{"compound": "BaOs4Sb12", "space_group": "Im-3", "method": "DFT (r2SCAN)", "total magnetic moment per atom [μB/atom]": 0.00}
{"compound": "NaPa3O8", "space_group": "C2/m", "method": "r2SCAN+rVV10", "total magnetic moment per atom [μB/atom]": 0.00}
{"compound": "ZrHfSeS5", "space_group": "Pm", "method": "r2SCAN+rVV10", "total magnetic moment per atom [μB/atom]": 0.00}
{"compound": "GaYTeO6", "space_group": "P312", "method": "hybrid DFT (HSE06)", "total magnetic moment per atom [μB/atom]": 0.00}
{"compound": "Nb2Ti2CN3", "space_group": "R-3m", "method": "DFT (r2SCAN)", "total magnetic moment per atom [μB/atom]": 0.00}
{"compound": "AcLi2RbF6", "space_group": "P4/mmm", "method": "DFT (r2SCAN)", "total magnetic moment per atom [μB/atom]": 0.00}
{"compound": "TlPbBiF6", "space_group": "P3m1", "method": "r2SCAN+rVV10", "total magnetic moment per atom [μB/atom]": 0.00}
{"compound": "NiRb2Br6", "space_group": "I4/mmm", "method": "r2SCAN+rVV10", "total magnetic moment per atom [μB/atom]": 0.00}
{"compound": "Pd6S", "space_group": "P-31c", "method": "r2SCAN+rVV10", "total magnetic moment per atom [μB/atom]": 0.00}
{"compound": "SnGaK7Rb", "space_group": "P3m1", "method": "DFT (r2SCAN)", "total magnetic moment per atom [μB/atom]": 0.05}
{"compound": "GaScZnO4", "space_group": "R3m", "method": "r2SCAN+rVV10", "total magnetic moment per atom [μB/atom]": 0.00}
{"compound": "Ga8CoNb2", "space_group": "P4/mmm", "method": "DFT (LDA)", "total magnetic moment per atom [μB/atom]": 0.00}